rhombohedral Sn2Cd2ZnTe5 (space group R3m) was studied in HSE06, where its E_form equals -0.33 eV atom⁻¹.
Within SCAN+rVV10, SrP2O6 (space group P-31m) is found to have an E_form of -2.65 eV atom⁻¹. As measured, SrP2O6 (phase not stated) has a formation enthalpy of -587.5 kcal/mol (derived from vapour pressure data, Knudsen effusion).
Within vdW-DF-cx, orthorhombic Ba2CdBi2 (space group Cmc2_1) (remark: doubtful: it includes the strain energy of another functional's geometry) is found to have an E_form of -0.85 eV atom⁻¹.
Within PET-OMAD-S (machine-learned potential), rhombohedral CsLaSeTe (space group R3m) is found to have an E_form of -1.53 eV atom⁻¹.
Within r2SCAN+D3(BJ), rhombohedral LaGaO3 (space group R-3c) is found to have an E_form of -3.02 eV atom⁻¹.
Within HSE06, hexagonal RbKNaP (space group P6_3mc) is found to have an E_form of -0.28 eV atom⁻¹.
Within r2SCAN, monoclinic Ba2SeS2 (space group C2/m) is found to have an E_form of -1.91 eV atom⁻¹.
rhombohedral SnWS4 (space group R3m) was studied in MACE-MPA-0 (machine-learned potential) (remark: doubtful: it includes the strain energy of another functional's geometry), where its E_form equals -0.34 eV atom⁻¹.
monoclinic MgSn2HgS4 (space group P2/m) was studied in PET-OMAD-S (machine-learned potential), where its E_form equals -0.60 eV atom⁻¹.
tetragonal Sr2WMoO8 (space group I-4) was studied in r2SCAN, where its E_form equals -2.83 eV atom⁻¹.
trigonal Ta2NbV2N5 (space group P3m1) was studied in r2SCAN, where its E_form equals -1.29 eV atom⁻¹.
trigonal Ge3C (space group P-3m1) was studied in PBEsol, where its E_form equals 0.54 eV atom⁻¹.